First-principles data

crystal & case & functional & remark & a_iso(¹¹⁵In) [MHz] & ¹¹⁵In A-tensor principal value (smallest by absolute value) [MHz] & intermediate-magnitude principal value of the ¹¹⁵In hyperfine tensor [MHz] & ¹¹⁵In hyperfine interaction along the principal axis of strongest coupling [MHz] \\
\hline
low-density a-InGaZnO₄ (ρ = 5.53 g/cm³) & In atom (neighbours O at 2.07, 2.10, 2.11, 2.16, 2.20 and 2.48 Å; nearest metal Ga at 3.00 Å; 4.68 Å from the defect) at interstitial H (charge 0; as H on metal; nearest metals Zn at 1.8 Å, In at 2.4 Å, Zn at 2.5 Å, In at 2.9 Å and Ga at 3.2 Å) & HSE06 on r2SCAN geometries & a learned potential made the glass; this method's Ga and In couplings were 30 to 70% too small in two measured radicals; the isotropic part lacks core polarization; this form is never the stable one in HSE06 & 11.0 & 5.8 & 6.2 & 21.1 \\